Computed values

With PBE0-D3(BJ)//ωB97X-D3(BJ), we obtain for the Mo(CO)2⁻ + C6H6⁺ ion-pair channel of gas-phase Mo(C6H6)(CO)2 under electron impact (remark: not checked against measurements) a thermochemical threshold at 0 K of 10.68 eV.

With HSE06, we obtain for hexagonal wurtzite AlN with a cation-site Mg fraction of 4.17% and an anion-site O fraction of 4.17% (stress-free, one quasi-random Al46Mg2N46O2 cell, single domain) (remark: the same calculation in r2SCAN+rVV10 missed its lab check) a 33 component of the piezoelectric strain tensor d of 5.8 pm/V, a 31 component of the piezoelectric strain tensor d of -2.3 pm/V, a 15 component of the piezoelectric strain tensor d of -2.7 pm/V and an effective thin-film piezoelectric constant d33,f, clamped in plane, along c of 4.35 pm/V.

Calculations on substitutional P at the Rh site 2.3 Å below the Al/Rh-terminated RhAl(110) surface (P relaxes off the site) with rev-vdW-DF2 (remark: this method missed its lab check on pure metals; metastable, as a structure with a displaced host atom lies lower) yield a reaction energy of P-for-Rh substitution by PH3 gas, with 3/2 H2(g) and solid Rh as by-products of 2.33 eV and a ΔE_seg (this site minus the equivalent site at 4.3 Å depth) of -0.83 eV.

With PBEsol (partly with r²SCAN force constants) + T-matrix, we obtain for a Zn interstitial defect (Zn_i) in c-Si (charge +1, 1 unpaired electron) (remark: not checked against measurements; leaves out scattering by the defect's spin or reorientation) a resonance frequency for phonon scattering of 2.4 THz.

With r²SCAN+rVV10, we obtain for the reaction SiHCl3(g) → SiHCl2* + Cl* (dissociative adsorption) at the two atoms of one dimer (bare Si and bare Si) on otherwise H-covered Si(001)-2×1, with one Ge atom in the nearest like top site that isn't bonded to the site (2.36 nm² cell) a zero-point vibrational energy (ZPVE) correction to the barrier height, measured from the adsorbed state of -0.01 eV, a zero-point vibrational energy (ZPVE) correction to the TS energy, relative to the separated reactants of 0.00 eV, a ZPE contribution to the adsorption energy of the precursor state before reaction of 0.01 eV and a ZPE contribution to the overall reaction energy, from the separated reactants to the product of 0.03 eV.

With r²SCAN+rVV10, we obtain for adsorption structure of SiCl2 on bare, non-hydroxylated m-HfO2(-111) (coverage 0.76 per nm², intact) (remark: not checked against measurements; a bond of the surface opens) a ΔE_ads (negative means binding) of -1.36 eV.

Calculations on the gas-phase reaction Ir(EtCp)(cod) + NH3 → Ir(NH2)(cod) + EtCpH (cod: 1,5-cyclooctadiene) with r²SCAN-D4//PBE0-D3(BJ) (remark: not checked against measurements; a species has a lower, rearranged form) yield a reaction enthalpy at 298 K of 211.7 kJ/mol.

Calculations on an O vacancy at the 180° domain boundary on the (100) plane in polar Pca2₁ Hf0.5Zr0.5O2 (with the tetragonal pattern reversed and the polar layers in register, cations ordered in planes that alternate along c, charge +1, defect at (0.25, 0.75, 0.25) of the non-polar parent's cell, 3-fold O site, one defect per 51 Å² of wall, wall moving with oxygen crossing the cation plane) with LDA on r²SCAN+rVV10 geometries (remark: not checked against measurements) yield a DW migration barrier, defect-free, same wall area of 0.138 eV.